## near-interfacial O_i defect in the SiO$_{2}$-on-4H-SiC(11$\bar{2}$0) structure, in a-SiO$_{2}$, 0.8 Å from interface 1, nearest neighbours 2 Si (q = 0) and 2 Si (q = -2), E$_{F}$ at the top of the 4H-SiC valence band, vs. O$_{2}$ molecules
HSE06 results
remark: one site in one model; its rebonding leaves an atom further out short of a bond; its depth differs with its charge; not checked against measurements
ΔH$_{f}$ (q = -1): 1.36 eV

## Zr on Si's site near the interface of Hf0.5Zr0.5O2/SiO2 on Si(001), 0.6 Å into the amorphous Hf0.5Zr0.5O2 from interface 3, the second interface of SiO2 with Hf0.5Zr0.5O2, at a site bonded to 4 O, Fermi level at the VBM of Si, against hcp Zr and Si
r²SCAN results
remark: one site in one model; not checked against measurements
ΔH$_{f}$ (q = 0): -0.60 eV

## H interstitial at SiO$_{2}$/polar Al$_{0.25}$Ga$_{0.75}$N interfaces, 4.8 Å into the Al0.25Ga0.75N from interface 2, the N face, (000-1), of Al0.25Ga0.75N against SiO2, bonded to 1 N at charge +1, bonded to 3 Al at charge -1, Fermi level at the VBM of Al0.25Ga0.75N, against H2 molecules
r²SCAN results
remark: one site in one model; not checked against measurements
ΔH$_{f}$ (q = +1): -0.30 eV
ΔH$_{f}$ (q = 0): 2.79 eV
ΔH$_{f}$ (q = -1): 3.98 eV

## NH$_{2}$NH on Ru(0001) with 1.3 chd nm⁻² preadsorbed, 1.59 nm² cell, chd: 1,3-cyclohexadiene
optB88-vdW//rev-vdW-DF2 results
remark: the same calculation in rev-vdW-DF2 missed its lab check on clean surfaces; the search may have missed a lower arrangement of the layer
formation energy referenced to gas-phase NH$_{3}$ and H$_{2}$: 0.32 eV